{"compound": "CoNi4Be", "space_group": "P4/mmm, #123", "method": "r²SCAN", "maximum local moment m_max [Bohr magnetons]": 2.01, "μ_0M_s [T]": 0.00, "absolute DOS spin polarization at EF [%]": 0.00, "energy of the lowest non-ferromagnetic order relative to the ferromagnetic state [meV per magnetic atom]": -5}